Crystal; Symmetry; Case; Theory; Remark; Result
HfZr2; P6/mmm; (10-10) surface, 12.9 Å film; DFT (r2SCAN); -; work function φ 3.17 eV
ordered GeS0.5Te0.5; R3m; (11-20) surface plane, film 8.0 angstroms in thickness; hybrid DFT (HSE06); -; ionization potential (IP) 5.06 eV
Hf3Ru2Ni; P4/mmm; (110) surface plane, film 9.0 angstroms in thickness; DFT (r2SCAN); -; work function φ 4.31 eV
Rh3NiZn4; P4/mmm; Ir on the Rh site (Ir(Rh)) (8-fold site), sublattice concentration 1/12; DFT (r2SCAN); doubtful; DOS within ~0.4 eV of EF 0.549 states/eV per atom
Hf2MoSi2; P4/mbm; -; DFT (r2SCAN); -; "unit cell dimension a 6.655 angstrom; lattice constant c 3.747 angstrom; density 10.19 g/cm^3; ⟨dNN⟩ 2.541 angstrom; avg. distance from Hf to its 6 NNs 2.724 angstrom"
TaPt2; Pnma; (001) surface, 17.0 Å film; r²SCAN+D3(BJ); -; DOS within ~0.2 eV of EF 0.478 states/eV per atom
Sr2H3NO6; P-62m; P on the N site (P(N)), doped with 25% phosphorus; DFT-PBEsol; -; "calculated max. energy gap near EF 2.774 eV; calculated electronic gap between occupied and empty levels 2.774 eV"
Hf4CuAg3Ge8; I-42m; -; DFT (r2SCAN); -; average volume per atom 17.3 Å³ per atom
In2Al4As5Sb; P3m1; Sn substituting for Al (site 2 of 4), 1 in 16; vdW-DF-cx; doubtful: the moment doesn't fit the electron count, so bands are partly filled on this k-mesh; "net spin magnetic moment per cell 0.556 μ_B; largest single-site spin moment (m_max) 0.104 μ_B"
Ca3S5O; Imm2; -; HISS; -; calculated electronic band gap 2.59 eV
CaLaIr; Pnma; Hf substituting for Ca, 1 in 8; DFT-PBEsol; -; DOS within ~0.4 eV of EF 0.705 states/eV per atom
ZnSiSb2; I-42d; -; hybrid DFT (HSE06); -; calculated electronic band gap 1.16 eV
ordered W0.5Mo0.5S2; -; neutral S-on-Mo antisite (S(Mo)) in a sheet, 24-atom simulation cell; DFT (r2SCAN); -; ionization potential (IP) 5.43 eV
LaY4Cu5; P4/mmm; Lu on the Y site (Lu(Y)) (site 2 of 2), sublattice concentration 1/16; DFT (r2SCAN); -; "unit cell dimension a 3.490 angstrom; lattice constant c 17.52 angstrom; mean distance between the dopant and its 8 nearest neighbours 2.933 angstrom; change in average atomic volume -0.432 %"
YRuSi; P4/nmm; Pd substituting for Ru, 1 in 8; PET-OMAD-S (machine-learned potential); -; substitution energy -0.19 eV
HgMnO3; R-3; neutral Mn interstitial (Mn(i)), 30-atom simulation cell; LDA+U; doubtful: the moment doesn't fit the electron count, so bands are partly filled on this k-mesh; "net spin magnetic moment per cell 4.337 μ_B; largest single-site spin moment (m_max) 4.488 μ_B"
In3Al2N2P3; Imm2; -; r²SCAN+rVV10; -; hole effective mass (harmonic mean over directions) 0.243 mₑ
AgSnCl3; R-3; (10-10) surface plane, film 4.1 angstroms in thickness; MGGAC; -; CBM depth below vacuum 2.83 eV
Au2Ga2Sn; P63/mmc; Al on the Ga site (Al(Ga)), sublattice concentration 1/12; r²SCAN+SOC; -; DOS within ~0.4 eV of EF 0.287 states/eV per atom
tetragonal HfO2; -; (100) surface plane, film 8.9 angstroms in thickness; PET-OMat-S+D3(BJ) (machine-learned potential); doubtful: the cell's symmetry or starting geometry may have kept it from a lower structure; surface energy σ 1.85 J/m^2
CeAl2Ge2; P-3m1; (10-11) surface plane, film 9.7 angstroms in thickness; DFT-PBEsol; -; "⟨dNN⟩ 2.585 angstrom; height difference between the highest and lowest nuclei in the film 7.148 angstrom; minimum atomic pair distance r_min 2.444 angstrom"
Cd2HgO3; Cm; neutral Cd vacancy defect (Vac(Cd)), 30-atom simulation cell; PBEsol0; doubtful; calculated max. energy gap near EF 1.229 eV
ZnAs2F12; P-1; Br on the F site (Br(F)) (site 6 of 6), sublattice concentration 1/36; rVV10; -; "unit cell dimension a 4.951 angstrom; b-axis length 5.302 angstrom; lattice constant c 8.953 angstrom; mean shortest interatomic distance from the doping site 2.294 angstrom; change in average atomic volume 7.489 %"
HfNb3CN2; Imm2; (100) surface plane, film 11.0 angstroms in thickness; DFT-PBEsol; -; surface energy σ 1.97 J/m^2